Q: What does r²SCAN give for CsAlTiO₄ (F4̄3m)?
A: The calculated density is 3.27 g/cm³, the signed distance to the hull of all other phases (positive above) is 7 meV per atom and the cohesive energy (E_coh) is 5.96 eV per atom.

Q: What does GGA-PBE give for BaMo₄P₄ (Cmmm)?
A: The calculated density is 6.12 g/cm³, the signed distance to the hull of all other phases (positive above) is 213 meV per atom, the cohesive energy (E_coh) is 5.05 eV per atom and the density of states at the Fermi level is 0.72 per eV per atom.

Q: What does r²SCAN give for Ca₂(PF₆)₂ClF (P1̄)?
A: The calculated density is 2.96 g/cm³, the signed distance to the hull of all other phases (positive above) is 5 meV per atom and the cohesive energy (E_coh) is 4.48 eV per atom.

Task: estimate the r²SCAN+rVV10 result for L12 Pt₃Pb.
Answer: calculated density 19.46 g/cm³, signed distance to the hull of all other phases (positive above) 17 meV per atom, cohesive energy (E_coh) 5.49 eV per atom and density of states at the Fermi level 0.29 per eV per atom

In experiments on As2Te3 (C2/m), the cohesive energy is 2.64 eV per atom (heats of formation). In experiments on As2Te3 (monoclinic, C2/m), the density is 6.25 g/cm³.
Task: estimate the r²SCAN result for beta-As2Te3 (R-3m).
Answer: calculated density 5.99 g/cm³, signed distance to the hull of all other phases (positive above) 27 meV per atom and cohesive energy (E_coh) 2.48 eV per atom

When PtAl2 (Fm-3m) is measured, the density is 7.963 g/cm³ (X-ray).
Q: What does r²SCAN give for fluorite-type platinum dialuminide (Fm3̄m)?
A: The calculated density is 8.04 g/cm³, the signed distance to the hull of all other phases (positive above) is -30 meV per atom, the cohesive energy (E_coh) is 5.25 eV per atom and the density of states at the Fermi level is 0.38 per eV per atom.

Q: What does r²SCAN give for Rb3Pb2F11 (I4/mmm)?
A: The calculated density is 4.55 g/cm³, the signed distance to the hull of all other phases (positive above) is 35 meV per atom and the cohesive energy (E_coh) is 3.62 eV per atom.

Q: What does r²SCAN+rVV10 give for TaSe₂Cl₂ (P1̄)?
A: The calculated density is 5.76 g/cm³, the signed distance to the hull of all other phases (positive above) is 59 meV per atom and the cohesive energy (E_coh) is 4.38 eV per atom.

Task: estimate the r²SCAN result for BaLa₂Al₂Si₂ (Immm).
Answer: calculated density 4.50 g/cm³, signed distance to the hull of all other phases (positive above) 87 meV per atom, cohesive energy (E_coh) 4.34 eV per atom and density of states at the Fermi level 0.58 per eV per atom

Task: estimate the r²SCAN+rVV10 result for HfAsS₄ (Pm).
Answer: calculated density 4.62 g/cm³ and cohesive energy (E_coh) 4.53 eV per atom

Task: estimate the r²SCAN+rVV10 result for Pb₅Cr₂V₂O₁₆ (C2) (no spin).
Answer: calculated density 6.56 g/cm³ and cohesive energy (E_coh) 5.05 eV per atom

Task: estimate the r²SCAN+rVV10 result for SrSn₃S₄ (P2₁).
Answer: calculated density 4.71 g/cm³ and cohesive energy (E_coh) 4.09 eV per atom

Experiment gives CaSnO3 (perovskite type, Pnma) a density of 5.572 g/cm³ (X-ray cell volume).
Q: What does r²SCAN+rVV10 give for calcium stannate (R3c)?
A: The calculated density is 5.48 g/cm³, the signed distance to the hull of all other phases (positive above) is 30 meV per atom and the cohesive energy (E_coh) is 5.39 eV per atom.

Task: estimate the r²SCAN result for HgSeSO₇ (P2₁).
Answer: calculated density 4.40 g/cm³, signed distance to the hull of all other phases (positive above) 62 meV per atom and cohesive energy (E_coh) 3.42 eV per atom

Task: estimate the r²SCAN+rVV10 result for BaSeS (P-1).
Answer: calculated density 4.42 g/cm³, signed distance to the hull of all other phases (positive above) 18 meV per atom and cohesive energy (E_coh) 4.33 eV per atom

Q: What does r²SCAN give for sulvanite-type copper tantalum selenide?
A: The calculated density is 6.27 g/cm³, the signed distance to the hull of all other phases (positive above) is -90 meV per atom and the cohesive energy (E_coh) is 4.32 eV per atom.

Task: estimate the r²SCAN+U result for Ba₂YFeO₆ (Fm3̄m).
Answer: calculated density 6.21 g/cm³

Task: estimate the r²SCAN result for CsMgF3 (Pm-3m).
Answer: calculated density 4.82 g/cm³, signed distance to the hull of all other phases (positive above) 48 meV per atom and cohesive energy (E_coh) 4.46 eV per atom

Task: estimate the r²SCAN result for CuIn2Se3Br (Cm).
Answer: calculated density 5.16 g/cm³, signed distance to the hull of all other phases (positive above) 65 meV per atom and cohesive energy (E_coh) 3.13 eV per atom

Q: What does r²SCAN give for Ruddlesden-Popper NaYTiO₄ (Pbcm)?
A: The calculated density is 4.27 g/cm³, the signed distance to the hull of all other phases (positive above) is 21 meV per atom and the cohesive energy (E_coh) is 6.29 eV per atom.

Q: What does r²SCAN give for NiCuSi (Pnma)?
A: The calculated density is 7.46 g/cm³, the cohesive energy (E_coh) is 4.64 eV per atom and the density of states at the Fermi level is 0.42 per eV per atom.

Task: estimate the r²SCAN result for DyRe₂SiC (Cmcm).
Answer: calculated density 12.37 g/cm³, signed distance to the hull of all other phases (positive above) -29 meV per atom and density of states at the Fermi level 0.43 per eV per atom

Q: What does r²SCAN+rVV10 give for NiTiNbSe₆ (P3m1)?
A: The calculated density is 5.93 g/cm³, the cohesive energy (E_coh) is 4.51 eV per atom and the density of states at the Fermi level is 0.40 per eV per atom.

Experiment gives GeF2 (P212121) a density of 3.64 g/cm³ (orthorhombic, 298 K) and a cohesive energy of 4.19 eV per atom (heats of formation).
Q: What does r²SCAN+rVV10 give for germanium difluoride (P2₁2₁2₁)?
A: The calculated density is 4.02 g/cm³, the signed distance to the hull of all other phases (positive above) is 21 meV per atom and the cohesive energy (E_coh) is 4.15 eV per atom.

Task: estimate the GGA-PBE result for BaIr₂Sn₂ (P4/nmm).
Answer: calculated density 10.62 g/cm³, cohesive energy (E_coh) 4.99 eV per atom and density of states at the Fermi level 0.57 per eV per atom

Q: What does GGA-PBE give for BaAu (Pm3̄m)?
A: The calculated density is 8.55 g/cm³, the cohesive energy (E_coh) is 3.18 eV per atom and the density of states at the Fermi level is 0.86 per eV per atom.

Task: estimate the r²SCAN+rVV10 result for CsHf3ZrN5 (Pm) (no spin).
Answer: calculated density 7.57 g/cm³, cohesive energy (E_coh) 6.80 eV per atom and density of states at the Fermi level 0.17 per eV per atom

Task: estimate the r²SCAN result for copper(I) tetrabromoaluminate (P4̄2c).
Answer: calculated density 3.88 g/cm³, signed distance to the hull of all other phases (positive above) -28 meV per atom and cohesive energy (E_coh) 3.12 eV per atom

Q: What does r²SCAN give for Sc₂Rh₅B₂Te (P4/mbm)?
A: The calculated density is 8.93 g/cm³, the signed distance to the hull of all other phases (positive above) is 63 meV per atom, the cohesive energy (E_coh) is 5.78 eV per atom and the density of states at the Fermi level is 0.51 per eV per atom.

Q: What does r²SCAN give for YGaGeO5 (Pbam)?
A: The calculated density is 5.86 g/cm³, the signed distance to the hull of all other phases (positive above) is 10 meV per atom and the cohesive energy (E_coh) is 5.73 eV per atom.

Q: What does r²SCAN give for KSi(CN₂)N (Pca2₁)?
A: The calculated density is 2.32 g/cm³, the signed distance to the hull of all other phases (positive above) is 50 meV per atom and the cohesive energy (E_coh) is 5.28 eV per atom.

Task: estimate the r²SCAN result for Ca₂₆AgS₂₇ (I4/mmm).
Answer: calculated density 2.70 g/cm³, signed distance to the hull of all other phases (positive above) 21 meV per atom and cohesive energy (E_coh) 4.89 eV per atom